{"compound": "pristine Si(100) in the p(2×2) asymmetric-dimer structure", "system": "one impact of a neutral 25 eV Br atom, θi = 0° from the normal, aim point 0.1 Å off the topmost Si, impact parameter b = 0.10 Å (top Si) and 1.82 Å (Si, 1.4 Å deep), T_slab = 0 K, depth = 0 at the topmost host atom, positive downward", "method": "r²SCAN molecular dynamics", "remark": "one trajectory, not a mean", "instantaneous depth of the bombarding particle 1.1 fs into the trajectory [Å]": -3.96, "instantaneous depth of the bombarding particle 9.1 fs into the trajectory [Å]": -3.33, "instantaneous depth of the bombarding particle 17 fs into the trajectory [Å]": -2.70, "instantaneous depth of the bombarding particle 24.7 fs into the trajectory [Å]": -2.07, "instantaneous depth of the bombarding particle 33 fs into the trajectory [Å]": -1.45, "instantaneous depth of the bombarding particle 48 fs into the trajectory [Å]": -0.83}